Computed values

formula	space group	system	theory	remark	result
RbTlS	P3m1	(11-20) surface, 6.4 Å film	HISS	-	calculated band-gap energy 2.32 eV
ordered Al0.75Ga0.25Sb0.75As0.25	R3m, no. 160	neutral Ga vacancy (V(Ga)), supercell of 32 atoms	DFT-PBEsol	doubtful: the moment doesn't fit the electron count, so bands are partly filled on this k-mesh	total magnetization of the cell 1.488 μ_B; largest atomic spin magnetic moment 0.100 μ_B